At the r2SCAN level, Ir2SmGe2 (space group P4/nmm, tetragonal) shows an imaginary part of the interband dielectric function at 3 eV of 11 and an imaginary part of the interband dielectric function at 5 eV of 8.6.

According to HSE06, HgPtRb2H6 (space group P-3m1, trigonal) has a calculated energy band gap of 2.9 eV.

According to r²SCAN+U, FeNiFrF6 (space group Imma, orthorhombic) has an electron effective mass along b of 4.0 m₀.

According to r²SCAN+rVV10, Tl3NaCs2Br6 (space group C2/m, monoclinic) has a calculated lowest direct bandgap of 3.48 eV and a bandgap calculated with spin–orbit coupling (SOC) of 3.15 eV.

At the r2SCAN level, NiP4 (space group C2/m, monoclinic) shows a hyperbolic spectral bandwidth Δ(ħω) of 0.00 eV and a mean ε2 over 800–2500 nm (interband only, no Drude term) of 28.

According to r²SCAN+rVV10, C11H11N9O3 (space group P-1) has a Bader volume averaged over C sites of 7.4 Å³, a Bader volume averaged over H sites of 4.6 Å³, a Bader volume averaged over O sites of 17.4 Å³ and a Bader volume averaged over N sites of 13.7 Å³.

According to r2SCAN, ScRhSi (space group Pnma) has a 400–700 nm absorption cross section per volume of a sphere in water in the small-particle limit of 14 μm²/μm³ and a 700–1350 nm absorption cross section per volume of a sphere in water in the small-particle limit of 5.5 μm²/μm³.

At the r2SCAN level, CaFe2O4-type La2BaO4 shows an energy spacing of the two uppermost valence bands of 0.00 eV.

At the HSE06 level, ordered Mg0.5Cd0.5S (space group I-42d, tetragonal) shows a calculated energy band gap of 3.2 eV.

At the r2SCAN level, Ga3PdCa4 (space group Pmm2, orthorhombic) shows an electric field gradient Vzz at Pd of -7.84 ×10²¹ V/m², a Pd quadrupolar asymmetry parameter ηQ of 0.61, a Pd NQCC (absolute value) of 125 MHz and a maximum palladium nuclear quadrupole resonance (NQR) frequency of 35.3 MHz.

At the r2SCAN level, PdRh4La2As3 (space group P-4m2, tetragonal) shows an imaginary part of the interband dielectric function at 3 eV of 13 and an imaginary part of the interband dielectric function at 5 eV of 8.3.

According to r²SCAN+rVV10, In4Ca5Sb5 (space group P4nc, tetragonal) has an electric field gradient Vzz at In of 11.2 ×10²¹ V/m², an In quadrupolar asymmetry parameter ηQ of 0.35, an In NQCC (absolute value) of 209 MHz and a maximum indium nuclear quadrupole resonance (NQR) frequency of 34.5 MHz.

According to r2SCAN, GaIr2Ti2Li2Si (space group P-4m2, tetragonal) has a shortest Ir–Si bond length of 2.57 Å, a shortest Ti–Ir bond length of 2.57 Å, a shortest Li–Ti bond length of 2.60 Å and a shortest Li–Ga bond length of 2.61 Å.

According to r²SCAN+U, FeSeO4F (space group C2/c, monoclinic) has an incompressibility of 59 GPa.

At the r²SCAN shifted to the HSE06 gap level, NdTaO4 (space group C2/c) shows a refractive index for 589 nm light polarised parallel to the b-axis of 2.04, a n(589 nm) at 56° from the a axis of 2.04 and a refractive index (589 nm, 16° from c) of 2.12.

At the r²SCAN+rVV10 level, SnBaNa2Te4 (space group I-42m, tetragonal) shows an electron DOS effective mass of 0.36 m₀, an electron effective density of states (Nc) at 300 K of 5.3e+18 cm^-3, a spacing of the two lowest CBs of 1.72 eV, a hole effective mass of 0.63 m₀, a hole density-of-states effective mass of 0.74 m₀ and a VB effective density of states at 300 K of 1.6e+19 cm^-3.